Computed values

[HSE06] (100)-oriented Al3Co4Ta surface (space group I4/mmm), 6.1 Å thick layer (remark: doubtful): work function φ = 4.62 eV
[HSE06] In3PdIr2Mg3 (space group P-62m): electronic density of states near the Fermi level (within about 0.2 eV) = 0.303 states/eV per atom
[HISS] AlGaSe3, neutral Al_Ga defect in a sheet, supercell of 60 atoms: calculated maximum gap around the Fermi energy = 3.308 eV, calculated electronic gap between occupied and empty levels = 3.308 eV
[HISS] (101)-oriented MgB2S4 surface (space group I4/m), 12.3 Å thick layer: calculated min. direct gap = 3.856 eV
[PBEsol] rock-salt ScN (space group Fm-3m), Lu substituting for Sc, 1 in 16: electronic density of states near the Fermi level (within about 0.4 eV) = 0.042 states/eV per atom
[r2SCAN] Al10WNb (space group P312): electronic density of states near the Fermi level (within about 0.4 eV) = 0.375 states/eV per atom
[r2SCAN] Sn4Pt3RhCa2 (space group P-4m2), neutral Pt_Sn defect (site 2 of 3), supercell of 30 atoms: electronic density of states near the Fermi level (within about 0.4 eV) = 0.481 states/eV per atom
[PBEsol] ZrTaCoSi2 (space group I-4m2), (100) surface, 7.5 Å film: electronic density of states near the Fermi level (within about 0.2 eV) = 0.837 states/eV per atom, spin polarisation in the vicinity of the Fermi level = -1.66 %, largest local spin magnetic moment μ_spin = 0.069 Bohr magnetons
[r2SCAN+D4] Ga6Te4SeS (space group Cm): ΔEf = -0.50 eV atom⁻¹
[MS0] PbCaS2 (space group P4/mmm): average volume per atom = 25.2 A^3/atom
[HSE06] (11-20)-oriented NiCo2Fe surface (space group R3m), 3.7 Å thick layer (remark: doubtful: the run may have ended in a false, metastable or unconverged electronic or spin state): magnetization M = 2.00 μ_B/atom
[SevenNet-0 (machine-learned potential)] AlGa2P3 (space group Cc), neutral Al_Ga defect (site 1 of 2), relative to the pure elements, supercell of 48 atoms: energy of formation = -0.46 eV
[PET-OMat-S (machine-learned potential)] BeSrSbH (space group P3m1): wavenumber of the lowest-lying optical phonon at the Brillouin zone centre (negative if imaginary) = 119.0 1/cm
[PBEsol] Ta4MoWO12 (space group C2/m) (remark: doubtful): ΔEf = -2.31 eV atom⁻¹
[PET-OMat-S (machine-learned potential)] NiCdF4 (space group Cmmm): average volume per atom = 13.7 A^3/atom
[HSE06] Sr2CuO3 (distrontium copper trioxide) (space group Immm), P_Cu defect, 1 of 5 replaced (remark: doubtful: it includes the strain energy of another functional's geometry): energy of substitution = -2.31 eV
[r2SCAN+SOC] Al3TiSc12 (space group P4/mmm), La_Sc defect (site 1 of 5), 1 of 24 replaced: electronic density of states near the Fermi level (within about 0.4 eV) = 1.241 states/eV per atom
[PET-MAD-S 1.6 (machine-learned potential)] Zn3BeTe4 (space group P-43m): ΔEf = -0.56 eV atom⁻¹
[MACE-MPA-0 (machine-learned potential)] Y2CN2O2 (space group P6_3/mmc), neutral V_C defect, relative to the pure elements, supercell of 42 atoms: energy of formation = 3.02 eV
[PBEsol] Ba2SrNBi (space group P4/mmm), neutral Sr vacancy, 30-atom cell (remark: doubtful): M_tot per cell = 0.500 Bohr magnetons, largest local spin magnetic moment μ_spin = 0.193 Bohr magnetons
[r2SCAN] (10-10)-oriented Co3RuNb2 surface (space group P6_3/mmc), 4.1 Å thick layer: magnetization M = 0.78 μ_B/atom
[OFR2] (11-20)-oriented Al5CuNi2 surface (space group R3m), 5.6 Å thick layer: calculated E_gap = 0.00 eV
[PBEsol] Li3TaO4 (space group P2/c), P substituting for O (5-fold site), 1 in 16: energy of substitution = 7.43 eV
[r2SCAN] TiMoPd6 (space group Pmm2): a = 4.503 Å, unit-cell edge length b = 5.450 Å, lattice constant c = 4.829 Å